{"formula": "Rb2CaSe2", "sg": "Ibam, no. 72", "xc": "r2SCAN+rVV10", "volume [Å³/atom]": 37.7}
{"formula": "Tl3Cu2ZnF9", "sg": "P-3m1, no. 164", "xc": "r2SCAN", "volume [Å³/atom]": 13.8}
{"formula": "TlSnS3", "sg": "P-1, no. 2", "xc": "r2SCAN+rVV10", "volume [Å³/atom]": 26.0}
{"formula": "Nb2Cr4Zn3C3", "sg": "C2/c, no. 15", "xc": "r2SCAN", "volume [Å³/atom]": 11.9}